{"formula": "Ge (germanium)", "sg": "Fd3̄m", "case": "compressed along the [100] axis, cell otherwise free to relax", "xc": "DFT-r2SCAN", "E_strain at 12% compressive strain [meV per atom]": 95.0, "E_strain at 14% compressive strain [meV per atom]": 124.3, "E_strain at 16% compressive strain [meV per atom]": 155.6, "E_strain at 18% compressive strain [meV per atom]": 187.8, "E_strain at 20% compressive strain [meV per atom]": 220.9, "E_strain at 22% compressive strain [meV per atom]": 254.0}
{"formula": "AlN (aluminium nitride)", "sg": "P6₃mc", "case": "ordered alloy with gallium at a site fraction x = 1/6 on the aluminum sublattice, hexagonal wurtzite, P31m-symmetric Al₅GaN₆ cell with no net charge, stretched along [0001], free of lateral and shear stress", "xc": "DFT-r2SCAN", "strain energy at 15% tensile strain [meV per atom]": 238.7, "strain energy at 16.2% tensile strain [meV per atom]": 271.6, "strain energy at 17.5% tensile strain [meV per atom]": 259.4}
{"formula": "GaAs", "sg": "F-43m", "case": "ordered alloy with P on 1 of 4 As sites, neutral Ga4As3P cell of symmetry P-43m, in shear on (111) along [11-2], other stresses relaxed", "xc": "DFT-r2SCAN", "strain energy at 42% shear strain [meV per atom]": 297.2, "strain energy at 45.5% shear strain [meV per atom]": 329.9, "strain energy at 49% shear strain [meV per atom]": 361.7}
{"formula": "InP", "sg": "F-43m", "case": "in compression along [110], other stresses relaxed", "xc": "DFT-r2SCAN", "E_strain at 12% compressive strain [meV per atom]": 129.6}